r²SCAN predicts that the Mössbauer signal from 197Au nuclei in Zn$_{2}$AuCa$_{2}$As$_{3}$ in #194 has a quadrupole splitting ΔE$_{Q}$ of Au of 5.11 mm/s, an electric field gradient V$_{zz}$ at Au of 48.2 ×10²¹ V/m² and a (V$_{xx}$ − V$_{yy}$)/V$_{zz}$ at the Au site of 0.00. r²SCAN gives PtNiV in #59 an electric field gradient V$_{zz}$ at Pt of 17.4 ×10²¹ V/m² and a (V$_{xx}$ − V$_{yy}$)/V$_{zz}$ at the Pt site of 0.29. r²SCAN predicts that Co$_{21}$Cr$_{2}$B$_{6}$ in #225 has a second-order elastic constant C$_{44}$ of 100 GPa. HSE06 + SOC gives free holes in W$_{2}$GaLiO$_{8}$ in #13 a maximum PF/τ at 900 K of 23 ×10¹⁰ W/(m K² s). r2SCAN + SOC predicts that CuPt$_{6}$Co$_{5}$ in #65 has a magnetic anisotropy energy density of 0.080 MJ/m³ and a magneto-crystalline anisotropy energy E$_{MCA}$ of 0.016 meV per magnetic atom. r2SCAN with HSE06 band edges gives Cl on O's site in Nb9O21(PO4) in I-4 (site 8g at 0.18 0.78 0.02, in the growth that favours it most) (remark: further charges may be stable; By its imaginary polar vibration the perfect crystal would distort at 0 K, and these numbers are for the undistorted form) a formation energy with the Fermi level at midgap of -0.42 eV. r2SCAN + SOC gives Cr3MnNi12 in P4/mmm an orbital moment μ$_{L}$ of Mn for spins parallel to the c axis of 0.014 Bohr magnetons and an orbital contribution to the Mn magnetic moment with spins oriented along the a axis of 0.014 Bohr magnetons. r²SCAN gives MnPtGe in P-6m2 an electric field gradient V$_{zz}$ at Pt of 9.25 ×10²¹ V/m² and a (V$_{xx}$ − V$_{yy}$)/V$_{zz}$ at the Pt site of 0.00.